Calculated properties

formula  space group  method  remark  highest optical phonon frequency at Γ [cm⁻¹]
Pb2CaBiBr2Cl  P4/mmm  r2SCAN meta-GGA  without LO-TO splitting  193